First-principles data

HfSn2SSe5 (Cm), sheet, 1 layer by PBE+D3(BJ) => formation energy -0.59 eV per atom
zirconium silicate (ZrSiO4) (I41/amd), N incorporated on the O sublattice (N_{O}), 1/24 substitution by PBE => lattice parameter a 6.690 Å, lattice parameter c 6.045 Å, average nearest-neighbor distance at the doped site 1.719 Å, lattice volume change on a per-atom basis 0.644 %
TiNbO4, (100)-oriented film, ~10 Å slab cut parallel to {110} of the tetragonal parent structure, with S occupying the outermost O sites by PBE => calculated band-gap energy 0.00 eV
In2AsBi, Se incorporated on the As sublattice (Se_{As}) in a sheet, 11.1% Se doping by PBEsol => density of electronic states g(E) within roughly 0.4 eV on either side of the Fermi level 0.250 states/eV per atom
rock salt sodium chloride, S incorporated on the Cl sublattice (S_{Cl}), 1/27 substitution by PBEsol => lattice parameter a 5.616 Å, ⟨d⟩ from the doped site to its 6 NNs 2.842 Å, lattice volume change on a per-atom basis 0.291 %
Li2ZnCdAs2 (P-4m2) by WC (remark: doubtful: it includes the strain energy of another functional's geometry) => excess enthalpy over a mechanical mixture of F-43m LiCdAs and F-43m LiZnAs 7.516 meV per atom
vanadium dioxide(R), (001) surface plane, film thickness 4.2 Å by WC => density of electronic states g(E) within roughly 0.2 eV on either side of the Fermi level 0.353 states/eV per atom, spin polarization ratio near the Fermi energy 98.41 %, largest local spin magnetic moment μ_spin 0.777 Bohr magnetons
CoCu2 (I4/mmm), (001) surface, 16.5 Å film by PET-OMat-S (machine-learned potential) => surface energy γ 1.59 J/m²